First-principles data

- ZnCN2 (I-42d): NEVPT2 E(⁴T_1(F)) of Co²⁺ 0.936 eV, Co²⁺ ⁴A_2 → ⁴T_1(P) transition energy 2.48 eV
- Ag2HgGeTe3Se (Cm), (1 1 -2) face: band alignment (HSE06, as a correction to r²SCAN+rVV10) HER driving force of conduction-band electrons at pH 7 from HSE06 -0.62 eV, VBM offset below the O₂/H₂O redox level at pH 7 (HSE06) 0.01 eV, lesser of the H₂ and O₂ evolution margins in neutral water at the lowest-energy facet with the HSE06 hybrid functional -0.62 eV
- Mn2Pt5Zn (Pbam): DFT-r2SCAN enthalpy of formation -0.6 eV atom⁻¹
- ScIn (I41/amd): DFT-r2SCAN enthalpy of formation -0.4 eV atom⁻¹
- HgCd2Te2Se (I-4m2): r²SCAN+rVV10 magnetic moment per atom 0.0 μB/atom
- GdFe3Al9 (C2/m): DFT-r2SCAN mass per unit volume 4.79 g/cm³, formation energy with respect to competing phases -5 meV atom⁻¹, crystal binding energy relative to isolated atoms 4.21 eV atom⁻¹, N(E_F) 0.32 per eV per atom
- Bi3InSe6 (Pm): r²SCAN+rVV10 enthalpy of formation -0.5 eV atom⁻¹
- zinc-blende BePo (F-43m), (1 1 0) face: G₀W₀@r²SCAN, with the vacuum from r²SCAN E_vac − E_CBM (G_0W_0) 3.03 eV, E_vac − E_VBM (G0W0, lowest-energy surface) 5.70 eV
- Tl2Ir2O7 pyrochlore: DFT-r2SCAN volume per atom 12 Å³ per atom
- SiTe (Pnma): r²SCAN+D4 vacuum level offset ΔE_vac between the two sides of an isolated layer 0.00 eV
- ZrGeTe4 (Cmc21): r²SCAN+rVV10 exfoliation energy per unit area 22.8 meV/Å², exfoliation energy without dispersion correction 6.13 meV/Å²
- ZrCuSiAs-type LaZnAsO (P4/nmm), (1 0 2) face: the study of adsorption in HSE06+D4 (starting from r²SCAN's structures) adsorption energy E_ads of CO calculated using HSE06 with the D4 dispersion correction -0.39 eV